Computed values

## AlSnS2 in R-3m, neutral Al vacancy, 28-atom cell, from the pure elements
HSE06 results
remark: doubtful: it includes the strain energy of another functional's geometry
E_form: 3.25 eV

## rhombohedral Ag4Pt3 in R3, neutral Pt_Ag (site 1 of 2), 28-atom cell, Ag-rich growth conditions
r2SCAN+SOC results
remark: doubtful: it includes the strain energy of another functional's geometry
E_form: -0.06 eV

## trigonal MoTiCN in P-3m1, neutral V_Ti (next to 6 N), 32 atoms per supercell, pure elements as reference
PET-MAD-S 1.6 (machine-learned potential) results
E_form: 2.86 eV

## tetragonal Cu2Ag5 in I4/mmm, neutral V_Ag (site 3 of 3), 35-atom cell, Ag-rich growth conditions
PBEsol results
E_form: 0.97 eV

## TiTaNi2Si2 in Amm2, neutral Si vacancy (10-fold site), 24-atom cell, from the pure elements
r2SCAN results
E_form: 2.01 eV

## rhombohedral Al5GaPAs5 in R3, neutral Al_As (site 2 of 3), 24 atoms per supercell, pure elements as reference
LDA results
remark: doubtful: it includes the strain energy of another functional's geometry
E_form: 3.24 eV

## tetragonal Ga3Ir4Mn in I4/mmm, neutral C_i, 32 atoms per supercell, pure elements as reference
PBEsol results
E_form: 3.36 eV

## trigonal Mo2Ti2SSe7 in P3m1, neutral V_Ti (site 1 of 2), 36 atoms per supercell, pure elements as reference
MS-PBEl results
remark: doubtful: it includes the strain energy of another functional's geometry
E_form: 4.47 eV